Simulation summary

Compound	Space group	Case	Functional	Strain normal to the (0001) plane [%]
In3NAsSb	P3m1	biaxially strained by +0.8% in the (0001) plane	PBEsol	-0.526
WMoS2Se2	P3m1	biaxially strained by +2.4% in the (0001) plane	PBE+D3(BJ)	-0.842
Ga4Te2SeS	P3m1	biaxially strained by +2.4% in the (0001) plane	PBE+D3(BJ)	-2.034
ZrMo2ReS8	P3m1	biaxially strained by +1.2% in the (0001) plane	PBE+D3(BJ)	-0.295
FeTaS4	P-6m2	biaxially strained by +1.5% in the (0001) plane	PBE+D3(BJ)	-0.681
W4S3Se5	P3m1	biaxially strained by -2% in the (0001) plane	PBE+D3(BJ)	0.731
SnSi5Ge6	P3m1	biaxially strained by +1.5% in the (0001) plane	r2SCAN	-0.434
In2GaAlO6	R3	-1.2% biaxial strain in the (0001) plane	PBEsol	1.084
GeSi2C2Sn	P3m1	+1.5% biaxial strain in the (0001) plane	PBEsol	-0.545
GeC	P3m1	biaxially strained by -1.5% in the (0001) plane	r2SCAN	0.330
hexagonal CuSe	-	biaxially strained by +2.4% in the (0001) plane	LDA	-0.995
MgZn3O4	P3m1	biaxially strained by +1.2% in the (0001) plane	PBEsol	-1.299
Ti3C2Ge MAX phase	-	biaxially strained by -1.6% in the (0001) plane	PBEsol	0.960
Cd2ZnS2Se	P3m1	biaxially strained by +1.5% in the (0001) plane	PBEsol	-1.169
PbCdTe2	R-3m	+1.5% biaxial strain in the (0001) plane	PBEsol	-1.704
BaPb3	R-3m	biaxially strained by -1.5% in the (0001) plane	r2SCAN	0.861